At the harmonic transition-state theory on rev-vdW-DF2 level, the surface reaction N₂H₄* → NH₂NH* + H* over Ru(0001) at a Me-amd coverage of 3.1 per nm² (1.59 nm² cell, Me-amd: N,N'-dimethylacetamidinate) (remark: this method missed its lab check on clean surfaces' barriers; any barrier to entering the layer is left out) shows a log10 of the reaction probability per collision from the gas (300 °C, if the layer doesn't block it) of -3.6.
At the harmonic transition-state theory on RPBE//rev-vdW-DF2 level, the reaction chd* → cyclo[CH2CHCHCHCHCH]* + H* on Ir(111) precovered with 2.9 CH2CHCH2 per nm² (1.03 nm² cell, chd: 1,3-cyclohexadiene) (remark: the layer rearranges into a higher form than its reference, and a lower one may exist; any barrier to entering the layer is left out; may be too fast, as any rise to the separated fragments isn't counted) shows a log10 of the reaction probability per collision from the gas (300 °C, if the layer doesn't block it) of -19.1.
According to harmonic transition-state theory on RPBE//rev-vdW-DF2, the reaction HCl* → Cl* + H* on Si-terminated Mo3Si(110) precovered with 11.8 N per nm² (1.35 nm² cell) (remark: the layer has a lower arrangement that the search missed; the surface itself rearranges; counts from the reactant's rearranged layer; the top may be too high, as its layer is in a higher form than the reactant's; may include a further rebuilding of the surface; the barrier may be far too high, as the top wasn't joined to the reactant; any barrier to entering the layer is left out; no saddle, as the path falls straight to the products) has a log10 of the reaction probability per collision from the gas (300 °C, if the layer doesn't block it) of -5.7.
According to harmonic transition-state theory on rev-vdW-DF2, the reaction Mo(N(CH3)2)4* → Mo(N(CH3)2)3* + N(CH3)2* on Mo(110) precovered with 5.7 CH3 per nm² (1.75 nm² cell) (remark: this method missed its lab check on clean surfaces' barriers; any barrier to entering the layer is left out; may be too fast, as any rise to the separated fragments isn't counted) has a log10 of the reaction probability per collision from the gas (300 °C, if the layer doesn't block it) of -9.7.